α-WP2
functional: DFT (PBE)
density of electronic states g(E) within roughly 0.2 eV on either side of the Fermi level: 0.297 states/eV per atom

β-Tl(111) slab, 9.2 Å film
functional: DFT (PBE)
remark: doubtful
density of electronic states g(E) within roughly 0.2 eV on either side of the Fermi level: 0.270 states/eV per atom

FeSe [P4/nmm], sheet, 3 layers
functional: DFT (LDA)
remark: doubtful
density of electronic states g(E) within roughly 0.2 eV on either side of the Fermi level: 0.722 states/eV per atom

NiPtSi2 [P4mm]
functional: DFT (PBEsol)
density of electronic states g(E) within roughly 0.2 eV on either side of the Fermi level: 0.258 states/eV per atom

Nb3Zr(010) slab [Cmmm], 9.6 Å film
functional: RPBE
remark: doubtful
density of electronic states g(E) within roughly 0.2 eV on either side of the Fermi level: 1.433 states/eV per atom

Ni2GeSi [Pmc21], (010) surface, 5.7 Å film
functional: DFT (PBE)
density of electronic states g(E) within roughly 0.2 eV on either side of the Fermi level: 0.660 states/eV per atom

ZnAgCa2(010) slab [Amm2], 4.0 Å film
functional: DFT (PBE)
density of electronic states g(E) within roughly 0.2 eV on either side of the Fermi level: 0.596 states/eV per atom

ZnPd2La(10-10) slab [P6_3/mmc], 7.6 Å film
functional: DFT (r2SCAN)
density of electronic states g(E) within roughly 0.2 eV on either side of the Fermi level: 0.525 states/eV per atom

rock-salt TiN [Fm-3m], (001) surface, 4.2 Å film
functional: DFT (PBE)
density of electronic states g(E) within roughly 0.2 eV on either side of the Fermi level: 0.558 states/eV per atom

C16 Zr2Ni [I4/mcm], (101) surface, 4.1 Å film
functional: DFT (PBE)
density of electronic states g(E) within roughly 0.2 eV on either side of the Fermi level: 1.271 states/eV per atom

Au [Fm-3m]
functional: DFT (PBE)
density of electronic states g(E) within roughly 0.2 eV on either side of the Fermi level: 0.291 states/eV per atom
average electron speed at the Fermi level: 13.27 10⁵ m/s

Ni3Pd2PtSi3(010) slab [Amm2], 10.6 Å film
functional: DFT (PBEsol)
density of electronic states g(E) within roughly 0.2 eV on either side of the Fermi level: 0.344 states/eV per atom

TaSe2 [P6_3/mmc], atomically thin sheet, 3 layers
functional: DFT (LDA)
density of electronic states g(E) within roughly 0.2 eV on either side of the Fermi level: 0.801 states/eV per atom

CaGe, film, in (001) orientation,, about 8 Å thick, with Gd for the outermost Ca
functional: PBEsol+U
remark: doubtful
density of electronic states g(E) within roughly 0.2 eV on either side of the Fermi level: 0.471 states/eV per atom
spin polarization near the Fermi level: 52.47 %

In2Hg(100) slab [I4/mmm], 3.4 Å film
functional: DFT (PBE)
density of electronic states g(E) within roughly 0.2 eV on either side of the Fermi level: 0.610 states/eV per atom

Co3Mo(111) slab [Pm-3m], 8.2 Å film
functional: DFT (PBEsol)
density of electronic states g(E) within roughly 0.2 eV on either side of the Fermi level: 1.220 states/eV per atom
spin polarization near the Fermi level: -25.89 %
highest spin moment of any atom: 0.544 Bohr magnetons

NbSSe [R3m]
functional: DFT (PBE)
density of electronic states g(E) within roughly 0.2 eV on either side of the Fermi level: 0.878 states/eV per atom
average electron speed at the Fermi level: 2.349 10⁵ m/s

Ga2Ag2ZrSr [Imm2]
functional: DFT (r2SCAN)
density of electronic states g(E) within roughly 0.2 eV on either side of the Fermi level: 0.631 states/eV per atom

BiIn(110) slab [F-43m], 7.1 Å film
functional: DFT (PBEsol)
remark: doubtful
density of electronic states g(E) within roughly 0.2 eV on either side of the Fermi level: 0.127 states/eV per atom

C1b MnNiSb(110) slab, 4.1 Å film
functional: DFT (r2SCAN)
density of electronic states g(E) within roughly 0.2 eV on either side of the Fermi level: 0.643 states/eV per atom
spin polarization near the Fermi level: 38.70 %
highest spin moment of any atom: 4.053 Bohr magnetons

fct PtCo(101) slab, 13.1 Å film
functional: WC
density of electronic states g(E) within roughly 0.2 eV on either side of the Fermi level: 1.209 states/eV per atom
spin polarization near the Fermi level: -66.56 %
highest spin moment of any atom: 1.986 Bohr magnetons

Sn2CuAu(001) slab [Pnnm], 4.4 Å film
functional: DFT (PBE)
density of electronic states g(E) within roughly 0.2 eV on either side of the Fermi level: 0.569 states/eV per atom

WTa(110) slab [Pm-3m], 4.6 Å film
functional: DFT (LDA)
density of electronic states g(E) within roughly 0.2 eV on either side of the Fermi level: 1.324 states/eV per atom

Co2CeSi2(100) slab [I4/mmm], 3.9 Å film
functional: DFT (PBEsol)
remark: doubtful
density of electronic states g(E) within roughly 0.2 eV on either side of the Fermi level: 0.507 states/eV per atom